Simulation summary

We ran DFT-r2SCAN on Ca2NiSi3 [Fmmm] and found that its temperature coefficient of resistance (TCR) at 300 K is 0.40 % per K, its electrical resistivity at 77 K is 2.7 uOhm cm, its 300 K resistivity of a 8 nm line along the most conductive of the three axes is 35 uOhm cm, its current-weighted average electron MFP ⟨ℓ⟩ at 300 K is 8.5 nm, its Drude lifetime τD at T = 300 K is 16 fs and its electronic thermal conductivity κe at 300 K estimated using the Wiedemann-Franz law is 27 W m-1 K-1.
We ran DFT-r2SCAN on D019 Ti3Ga [P63/mmc] and found that its temperature coefficient of resistance (TCR) at 300 K is 0.38 % per K, its electrical resistivity at 77 K is 5.6 uOhm cm, its 300 K resistivity of a 8 nm line along the most conductive of the three axes is 39 uOhm cm, its current-weighted average electron MFP ⟨ℓ⟩ at 300 K is 5.0 nm, its Drude lifetime τD at T = 300 K is 15 fs and its electronic thermal conductivity κe at 300 K estimated using the Wiedemann-Franz law is 14 W m-1 K-1.
We ran DFT-r2SCAN on A15 trimolybdenum silicide and found that its temperature coefficient of resistance (TCR) at 300 K is 0.39 % per K, its electrical resistivity at 77 K is 1.3 uOhm cm, its 300 K resistivity of a 8 nm line along the most conductive of the three axes is 26 uOhm cm, its current-weighted average electron MFP ⟨ℓ⟩ at 300 K is 7.6 nm, its Drude lifetime τD at T = 300 K is 11 fs and its electronic thermal conductivity κe at 300 K estimated using the Wiedemann-Franz law is 56 W m-1 K-1.
We ran DFT-r2SCAN on SrGa2 [P6/mmm] and found that its temperature coefficient of resistance (TCR) at 300 K is 0.35 % per K, its electrical resistivity at 77 K is 5.0 uOhm cm, its 300 K resistivity of a 8 nm line along the most conductive of the three axes is 39 uOhm cm, its current-weighted average electron MFP ⟨ℓ⟩ at 300 K is 8.2 nm, its Drude lifetime τD at T = 300 K is 12 fs and its electronic thermal conductivity κe at 300 K estimated using the Wiedemann-Franz law is 27 W m-1 K-1.
We ran DFT-r2SCAN on Mg2Pt5B [I4mm] and found that its temperature coefficient of resistance (TCR) at 300 K is 0.36 % per K, its electrical resistivity at 77 K is 2.8 uOhm cm, its 300 K resistivity of a 8 nm line along the most conductive of the three axes is 25 uOhm cm, its current-weighted average electron MFP ⟨ℓ⟩ at 300 K is 12 nm, its Drude lifetime τD at T = 300 K is 19 fs and its electronic thermal conductivity κe at 300 K estimated using the Wiedemann-Franz law is 51 W m-1 K-1.
We ran DFT-r2SCAN on Sr2IrPt3Al4 [P-4m2] and found that its temperature coefficient of resistance (TCR) at 300 K is 0.36 % per K, its electrical resistivity at 77 K is 4.0 uOhm cm, its 300 K resistivity of a 8 nm line along the most conductive of the three axes is 35 uOhm cm, its current-weighted average electron MFP ⟨ℓ⟩ at 300 K is 8.3 nm, its Drude lifetime τD at T = 300 K is 13 fs and its electronic thermal conductivity κe at 300 K estimated using the Wiedemann-Franz law is 31 W m-1 K-1.
When LaCu2Si2 [I4/mmm] is calculated with DFT-r2SCAN, the temperature coefficient of resistance (TCR) at 300 K is 0.38 % per K, the electrical resistivity at 77 K is 1.8 uOhm cm, the 300 K resistivity of a 8 nm line along the most conductive of the three axes is 28 uOhm cm, the current-weighted average electron MFP ⟨ℓ⟩ at 300 K is 13 nm, the Drude lifetime τD at T = 300 K is 15 fs and the electronic thermal conductivity κe at 300 K estimated using the Wiedemann-Franz law is 57 W m-1 K-1.
When La6Pd13Zn4 [Im-3m] is calculated with DFT-r2SCAN, the temperature coefficient of resistance (TCR) at 300 K is 0.34 % per K, the electrical resistivity at 77 K is 9.0 uOhm cm, the 300 K resistivity of a 8 nm line along the most conductive of the three axes is 72 uOhm cm, the current-weighted average electron MFP ⟨ℓ⟩ at 300 K is 6.8 nm, the Drude lifetime τD at T = 300 K is 16 fs and the electronic thermal conductivity κe at 300 K estimated using the Wiedemann-Franz law is 17 W m-1 K-1.
We ran DFT-r2SCAN on YPd2Ge2 [I4/mmm] and found that its temperature coefficient of resistance (TCR) at 300 K is 0.35 % per K, its electrical resistivity at 77 K is 4.0 uOhm cm, its 300 K resistivity of a 8 nm line along the most conductive of the three axes is 19 uOhm cm, its current-weighted average electron MFP ⟨ℓ⟩ at 300 K is 6.2 nm, its Drude lifetime τD at T = 300 K is 7.9 fs and its electronic thermal conductivity κe at 300 K estimated using the Wiedemann-Franz law is 36 W m-1 K-1.
When Ca3PtAl3Ge2 [P-62m] is calculated with PBEsol+SOC, the temperature coefficient of resistance (TCR) at 300 K is 0.38 % per K, the electrical resistivity at 77 K is 3.7 uOhm cm, the 300 K resistivity of a 8 nm line along the most conductive of the three axes is 54 uOhm cm, the current-weighted average electron MFP ⟨ℓ⟩ at 300 K is 10 nm, the Drude lifetime τD at T = 300 K is 16 fs and the electronic thermal conductivity κe at 300 K estimated using the Wiedemann-Franz law is 24 W m-1 K-1.
When Sc2Rh3In [P-3m1] is calculated with DFT-r2SCAN, the temperature coefficient of resistance (TCR) at 300 K is 0.37 % per K, the electrical resistivity at 77 K is 2.6 uOhm cm, the 300 K resistivity of a 8 nm line along the most conductive of the three axes is 77 uOhm cm, the current-weighted average electron MFP ⟨ℓ⟩ at 300 K is 29 nm, the Drude lifetime τD at T = 300 K is 59 fs and the electronic thermal conductivity κe at 300 K estimated using the Wiedemann-Franz law is 42 W m-1 K-1.
When Ba3Mg3In8 [Immm] is calculated with DFT-r2SCAN, the temperature coefficient of resistance (TCR) at 300 K is 0.35 % per K, the electrical resistivity at 77 K is 7.9 uOhm cm, the 300 K resistivity of a 8 nm line along the most conductive of the three axes is 60 uOhm cm, the current-weighted average electron MFP ⟨ℓ⟩ at 300 K is 9.0 nm, the Drude lifetime τD at T = 300 K is 13 fs and the electronic thermal conductivity κe at 300 K estimated using the Wiedemann-Franz law is 19 W m-1 K-1.
We ran DFT-r2SCAN on Ti5Ru4Zn [P4/mmm] and found that its temperature coefficient of resistance (TCR) at 300 K is 0.39 % per K, its electrical resistivity at 77 K is 1.7 uOhm cm, its 300 K resistivity of a 8 nm line along the most conductive of the three axes is 45 uOhm cm, its current-weighted average electron MFP ⟨ℓ⟩ at 300 K is 24 nm, its Drude lifetime τD at T = 300 K is 41 fs and its electronic thermal conductivity κe at 300 K estimated using the Wiedemann-Franz law is 45 W m-1 K-1.
We ran DFT-r2SCAN on Y2NiZn [P21/m] and found that its temperature coefficient of resistance (TCR) at 300 K is 0.35 % per K, its electrical resistivity at 77 K is 13 uOhm cm, its 300 K resistivity of a 8 nm line along the most conductive of the three axes is 78 uOhm cm, its current-weighted average electron MFP ⟨ℓ⟩ at 300 K is 2.9 nm, its Drude lifetime τD at T = 300 K is 7.9 fs and its electronic thermal conductivity κe at 300 K estimated using the Wiedemann-Franz law is 11 W m-1 K-1.
We ran DFT-r2SCAN on PrAu3Al7 [R-3c] and found that its temperature coefficient of resistance (TCR) at 300 K is 0.38 % per K, its electrical resistivity at 77 K is 2.3 uOhm cm, its 300 K resistivity of a 8 nm line along the most conductive of the three axes is 34 uOhm cm, its current-weighted average electron MFP ⟨ℓ⟩ at 300 K is 17 nm, its Drude lifetime τD at T = 300 K is 22 fs and its electronic thermal conductivity κe at 300 K estimated using the Wiedemann-Franz law is 44 W m-1 K-1.
We ran DFT-r2SCAN on LaRh [Cmcm] and found that its temperature coefficient of resistance (TCR) at 300 K is 0.34 % per K, its electrical resistivity at 77 K is 6.3 uOhm cm, its 300 K resistivity of a 8 nm line along the most conductive of the three axes is 38 uOhm cm, its current-weighted average electron MFP ⟨ℓ⟩ at 300 K is 11 nm, its Drude lifetime τD at T = 300 K is 18 fs and its electronic thermal conductivity κe at 300 K estimated using the Wiedemann-Franz law is 25 W m-1 K-1.